An O atom (bonded to 1 Ga and 3 Zn; 3.98 Å from the defect) at interstitial H (charge -1; as H on metal; nearest metals Zn at 1.7 Å, In at 1.9 Å, Ga at 2.9 Å, In at 3.1 Å and Ga at 3.5 Å) in a-InGaZnO₄ (cooling rate 270 K/ps) was studied in r2SCAN meta-GGA (remark: not checked against measurements; a learned potential made the glass; usually not the lowest form at this charge; includes a lasting rearrangement of the glass; without the cell's charged background, about 0.2 eV higher per unit of positive charge; with the core hole its sign may differ), where its initial-state O 1s binding-energy shift (relative to its element's mean in the defect-free film) equals -0.63 eV and its initial-state O 1s binding-energy shift (relative to the same atom without the defect) equals 0.06 eV.